DFT results

According to r²SCAN, NiPr2Sn6 (No. 65) has an atomic volume of 25.8 Å³/atom. At the r2SCAN+rVV10 level, AlAs2CsLi4S (No. 72) shows a ρ of 3.32 g/cm3, a formation energy with respect to competing phases of 15 meV/atom and a crystal binding energy relative to isolated atoms of 3.26 eV per atom. At the r²SCAN level, the (102) surface plane of MgRh2Zr (No. 123) shows a surface energy of 1.77 J m-2. According to r2SCAN+rVV10, Cs4MgS3 (No. 2) has a ρ of 3.66 g/cm3, a formation energy with respect to competing phases of 59 meV/atom and a crystal binding energy relative to isolated atoms of 3.16 eV per atom.